Calculations on Si on Ge's site next to a vacancy of Ge in rutile GeO2 in P42/mnm (charge -3, spin 1/2, about C1 symmetry, nucleus: Ge with 6 O at 1.86 to 1.91 Å, 4.37 Å from the atom with the most spin) with HSE (remark: the isotropic part lacks core polarization) yield an isotropic ⁷³Ge hyperfine constant of 0.72 MHz and a uniaxial part (A∥ − A_iso)/2 of the Ge-73 hyperfine tensor of -0.03 MHz.

Calculations on an interstitial hydrogen atom (Hᵢ) in diamond-cubic Ge (at the measured lattice, charge 0, spin 1/2, about D3d symmetry, nucleus: Ge with 4 Ge at 2.45 Å, 4.02 Å from the atom with the most spin, mean of 12 alike) with DD-PBE0 on HSE06 geometries (remark: this charge is never the stable one; probably depends on the cell's size; the isotropic part lacks core polarization) yield an isotropic ⁷³Ge hyperfine constant of -7.79 MHz and a uniaxial part (A∥ − A_iso)/2 of the Ge-73 hyperfine tensor of 0.03 MHz.

Calculations on a silver substitutional on silicon (Ag_Si) in zinc-blende Si₀.₅Ge₀.₅ (an ordered alloy, charge 0, spin 1/2, about Cs symmetry, nucleus: Ge with 3 Si at 2.36 to 2.38 Å and 1 Ag at 2.47 Å, 4.09 Å from the atom with the most spin) with r²SCAN on HSE06 geometries (remark: not the lowest state that a search found; not HSE06's ground state; may be spin-contaminated; sensitive to the k-mesh; rough, as it's sensitive to the k-mesh; the isotropic part lacks core polarization) yield an isotropic ⁷³Ge hyperfine constant of -31.7 MHz and a uniaxial part (A∥ − A_iso)/2 of the Ge-73 hyperfine tensor of -7.37 MHz.

With r²SCAN on HSE06 geometries, we obtain for F on O's site next to Ge on La's site in hexagonal La2O3 in P-3m1 (charge -1, spin 1/2, on the O site with 4 La at a mean 2.39 Å, about C1 symmetry, nucleus: Ge with 2 O at 1.93 to 1.99 Å and 1 La at 3.24 Å, part of the defect and with the most spin) (remark: this charge is never the stable one; the isotropic part lacks core polarization) an isotropic ⁷³Ge hyperfine constant of 35.7 MHz and a uniaxial part (A∥ − A_iso)/2 of the Ge-73 hyperfine tensor of -26.6 MHz.

With PBEsol on HSE06 geometries, we obtain for Ge on C's site next to S on C's site in C in Fd-3m (charge -1, spin 1/2, about Cs symmetry, nucleus: Ge with 3 C at 1.77 to 1.78 Å and 1 S at 1.98 Å, part of the defect, 2.71 Å from the atom with the most spin) (remark: the isotropic part lacks core polarization) an isotropic ⁷³Ge hyperfine constant of -17.4 MHz and a uniaxial part (A∥ − A_iso)/2 of the Ge-73 hyperfine tensor of -0.19 MHz.

Calculations on a germanium–silicon defect pair (Ge_Al–Si_Al) in sapphire (Al₂O₃) (charge -1, spin 1/2, about C3 symmetry, nucleus: Ge with 3 O at 2.04 Å, part of the defect and with the most spin) with r²SCAN on HSE06 geometries (remark: this charge is never the stable one; the isotropic part lacks core polarization) yield an isotropic ⁷³Ge hyperfine constant of 49.3 MHz and a uniaxial part (A∥ − A_iso)/2 of the Ge-73 hyperfine tensor of -45.3 MHz.

Calculations on a germanium–sulfur defect pair (Ge_Si–S_O) in quartz (O₂Si) in No. 154 (charge +1, spin 1/2, about C1 symmetry, nucleus: Ge with 3 O at 1.70 to 1.72 Å and 1 S at 2.25 Å, part of the defect, 2.25 Å from the atom with the most spin) with DD-PBE0 on HSE06 geometries (remark: the isotropic part lacks core polarization) yield an isotropic ⁷³Ge hyperfine constant of 10.8 MHz and a uniaxial part (A∥ − A_iso)/2 of the Ge-73 hyperfine tensor of 0.58 MHz.